Computed values

Crystal; System; Theory; Remark; Result
amorphous SiO2 with 4.1 OH/nm²; "band of the Si-O stretch of OH bonded to Si (the higher in wavenumber of 2 such; one mode per cell) at the reacting site before the step O-H* + O-HfI3* → (O)2HfI2* + HI (earlier: HfI4 binds at O-H and loses I as HI), 1.5 nm² cell"; DFT-PBEsol; "not checked against measurements; one small patch, and a learned potential made the glass"; out-of-plane IR intensity per cell 5.1 km/mol
silicon (100)-(2×1) surface with one NH2 group and one hydrogen atom per dimer and the groups lined up on one side of the row; "band of the rock of CH2 bonded to C and N (mixed with the rock of CH3 bonded to C; one mode per cell) at the reacting site after the step N-H* + Hf(NEtMe)4 → N-Hf(NEtMe)3* + HNEtMe, 1.2 nm² cell"; DFT-PBEsol; "not checked against measurements; the product may have lower forms; rough, from few k-points"; sum of the two in-plane components of the infrared intensity per cell 4.9 km/mol